Computed values

According to r²SCAN, Nb12Ge3Sb (No. 202) has a volume of 17 Å³ per atom. At the PBEsol, harmonic level, CuBO2 (No. 122) shows a lowest optical phonon at Γ (negative if imaginary) by PBEsol of 104 cm⁻¹, a highest phonon at Γ without the LO shift by PBEsol of 915 cm⁻¹, a lowest phonon among the waves that double the cell (negative if imaginary) by PBEsol of 82 cm⁻¹, a most imaginary phonon (negative, or 0 if there is none) by PBEsol of 0 cm⁻¹, a top of the phonon spectrum by PBEsol of 1040 cm⁻¹ and a mean phonon frequency by PBEsol of 490 cm⁻¹. At the PBEsol level, LiSc2O3 (lithium scandium oxide) (No. 141) shows a net magnetic moment of 0.0 μB per atom. According to HSE06, Rb2NbO2N (No. 64) has a theoretical band gap of 4.1 eV.